Calculated properties

Experiment gives LaFeO3 (orthorhombic perovskite, Pnma) a saturation moment per atom of 0.0088 μB (single crystal, in a saturating field, weak ferromagnetic moment of canted antiferromagnet, bulk). DFT-PBEsol predicts that cubic perovskite lanthanum ferrite has a net magnetic moment of 0.54 μB per atom.
BLYP gives CrTi<sub>2</sub>NbN<sub>4</sub> (Cm) (parallel spin configuration) a net magnetic moment of 0.23 μB per atom.
DFT-PBEsol predicts that barium chromate(V) (Ba<sub>3</sub>Cr<sub>2</sub>O<sub>8</sub>) (R-3m) has a net magnetic moment of 0.15 μB per atom.
DFT (LDA) predicts that Hf<sub>2</sub>VS<sub>2</sub>Se<sub>4</sub> (Cm) (cell parameters taken from Hf<sub>2</sub>TaS<sub>2</sub>Se<sub>4</sub>) has a net magnetic moment of 0.12 μB per atom.
TASK gives Co3Ni (Pmmn) a net magnetic moment of 1.52 μB per atom.
DFT (r2SCAN) gives Fe2CoNi3 (P2/m) a net magnetic moment of 1.65 μB per atom.
DFT (r2SCAN) predicts that La2CoSn (Pnma) has a net magnetic moment of 0.19 μB per atom.
hybrid DFT (HSE06) predicts that H<sub>4</sub>FeO<sub>2</sub>Br<sub>2</sub> (C2/m) has a net magnetic moment of 0.44 μB per atom.
LDA+U predicts that Sr<sub>2</sub>CrTaO<sub>6</sub> (P4/mbm) (remark: not the ground state) has a net magnetic moment of 0.30 μB per atom.
DFT-PBEsol gives Mn<sub>2</sub>Ni<sub>3</sub>AlS<sub>8</sub> (R-3m) a net magnetic moment of 0.36 μB per atom.
LDA (VWN) predicts that CoPt<sub>3</sub>Al<sub>2</sub> (P4mm) (remark: doubtful) has a net magnetic moment of 0.07 μB per atom.
hybrid DFT (HSE06) gives Eu<sub>4</sub>GeSTe<sub>4</sub> (I4mm) a net magnetic moment of 2.80 μB per atom.